Calculated properties

- Mg3BN3 (space group P4/mmm), -1% biaxial strain in the (001) plane: DFT-r2SCAN onset of strong absorption (10 per μm) 3.845 eV, reflectance at 589 nm 13.55 %, refractive index at 589 nm 2.156, extinction coefficient at 589 nm 0.128, refractive index at 193 nm 2.310, extinction coefficient at 193 nm 0.717
- L12-ordered Cu3Ag: DFT-HSE06 density of states within about 0.2 eV of the Fermi level 0.272 states/eV per atom
- triclinic Ca2Se3 (calcium selenide) (space group P-1, no. 2): AFQMC cohesive energy 3.964 eV/atom
- trigonal ordered ZrS0.2Se1.8 (space group P3m1, no. 156): PET-OMat-S+D3(BJ) (machine-learned potential) volume 24 Å³ per atom